Calculated properties

Within scalar-relativistic ωB97M-V, an isolated pair of neutral Mn and Sb atoms (lowest electronic state found, relative to the separate atoms) (remark: not checked against measurements) is found to have an interaction potential at an internuclear distance of 0.3 Å of 8105.5 eV, an interaction potential at an internuclear distance of 0.35 Å of 5471.6 eV, an interaction potential at an internuclear distance of 0.4 Å of 3833.2 eV, an interaction potential at an internuclear distance of 0.45 Å of 2774.1 eV, an interaction potential at an internuclear distance of 0.5 Å of 2028.0 eV and an interaction potential at an internuclear distance of 0.6 Å of 1088.0 eV.
Within r2SCAN+rVV10, a surface Si atom (bonded to 3 Si, and to Ga of the adsorbate; level with the adsorbate-free surface's top heavy atom) beside the adsorbed product of the step Si-H* + GaMe3 → Si-GaMe2* + CH4 on Si(100)-(2×1):H with H–Si–Si–H dimers (areal coverage of 0.85 per square nanometer) (remark: the product may have lower forms) is found to have a Si-Si bond length (min) of 2.36 Å, a length of the longest silicon–silicon bond of 2.41 Å and a Si–Ga(ads) bond length of 2.40 Å.
The etch step *Pt + *F → PtF(g) (the Pt is an adatom, and takes F from the terrace) on Pt(111) with 0.9 F per nm² on its terrace (1.07 nm² cell) was studied in r2SCAN+rVV10 (remark: its electronic state is in doubt; the saddle may be that of another motion), where its interatomic Pt-F distance in the activated complex (bond made by the reaction) equals 3.43 Å and its lower bound on the magnitude of the transition-state imaginary frequency equals 73 cm^-1.
a 5-layer stack of WS2 in AbA CaC BcB CaC AcA stacking (stacking order: bottom → top, anions: uppercase) was studied in optB86b-vdW (remark: not checked against measurements), where its VB edge position relative to E_vac on the upper side equals -5.343 eV and its conduction band edge E_c relative to the vacuum level on the upper side equals -4.236 eV.
Within r2SCAN+rVV10, a substrate-free HfO2 film 8 cation layers thick, cut parallel to the (001) plane of the monoclinic P21/c crystal (26 Å² surface cell, 2 × (one O swapped for 2 F) on each of the top and bottom faces) (remark: not checked against measurements) is found to have an interlayer relaxation between cation layers 1 and 2 relative to the bulk (numbered from the surface, averaged over both faces) of 1.4 %, an interlayer relaxation between cation layers 2 and 3 relative to the bulk (numbered from the surface, averaged over both faces) of 0.0 %, an interlayer relaxation between cation layers 3 and 4 relative to the bulk (numbered from the surface, averaged over both faces) of 0.0 % and an interlayer relaxation between cation layers 4 and 5 relative to the bulk (numbered from the surface, averaged over both faces) of 0.0 %.
Within HSE06 on r2SCAN geometries, an O atom (bonded to 2 In and 2 Zn; 2.89 Å from the defect) at interstitial H (charge -1; as a hydroxyl; nearest metals Zn at 2.5 Å, Zn at 2.5 Å, Zn at 2.7 Å, In at 2.9 Å and Zn at 3.1 Å) in amorphous In-Zn oxide (In:Zn = 1:2) (remark: such values missed their lab check; a learned potential made the glass; it may ionize in a larger cell; metals trap two of the electrons, and in HSE06 such forms are almost never as stable as charge +1; includes a lasting rearrangement of the glass) is found to have an electric quadrupole coupling constant C_Q of the O-17 nucleus of -0.76 MHz.
A Hf atom (bonded to 6 O at 2.04 to 2.25 Å; 2.0 Å from the defect's centre; 5.4 Å into the orthorhombic Hf0.5Zr0.5O2 from the electrode's outer plane that the polarization points away from) at an O vacancy (3.8 Å into the orthorhombic Hf0.5Zr0.5O2 from the electrode's outer plane that the polarization points away from) in a stack of orthorhombic Hf0.5Zr0.5O2 between TiN(111) electrodes with 5.6 more O per nm² was studied in DFT (r2SCAN) (remark: one small model of the interface; the oxide has a head-to-head domain wall), where its Bader charge on Hf in the ground state equals 2.44 e.
ThCr2Si2-type Co2Si2Sr (r²SCAN geometry) was studied in DFT (PBEsol), where its mean Fermi velocity v_F equals 4.97 ×10⁵ m/s.
An O atom (bonded to H and C, and to Si of the surface) of intact adsorbed iPrOH on clean Si-Co-Si trilayer-terminated CoSi2(111) (areal coverage of 0.91 per square nanometer) was studied in r2SCAN ΔSCF on r2SCAN+rVV10 geometries (remark: its lab check passed, but had no case like this), where its E_B(O 1s) (E_F = 0, calibrated to one experimental line) equals 534.02 eV.
Within hybrid DFT (HSE06), the Sn_In–Va_In center in IGZO (InGaZnO4) in P2/m (Ga and Zn ordered in rows, charge -1, spin 1/2, on the In site with 6 O at a mean 2.19 Å and the In site with 6 O at a mean 2.19 Å, about C1 symmetry, nucleus: In with 6 O at 2.14 to 2.22 Å, 5.07 Å from the atom with the most spin) is found to have an integrated spin magnetization in the atom's Voronoi volume of 0.000 electrons.
an anatase cell of 8 TiO2 units with 1 Al and 1 Ta occupying Ti positions (stress-free, lowest-energy arrangement identified) was studied in DFT (PBEsol) (remark: the same calculation in r2SCAN+rVV10 missed its lab check; these methods wrongly put other TiO2 phases below rutile), where its energy relative to rutile equals -57.7 meV per formula unit.
Within DFT (r2SCAN), an O atom (bonded to 1 Ga and 2 Zn; 3.56 Å from the defect) at interstitial H (charge +1; as a hydroxyl; nearest metals Ga at 2.4 Å, Ga at 2.5 Å, Ga at 2.5 Å, Ga at 2.7 Å and In at 3.2 Å) in amorphous multicomponent oxide with In, Ga and Zn cations in a mole ratio of 1:3:2 (remark: such values missed their lab check; a learned potential made the glass) is found to have an electric quadrupole coupling constant C_Q of the O-17 nucleus of 5.17 MHz and an EFG asymmetry parameter η of 0.05.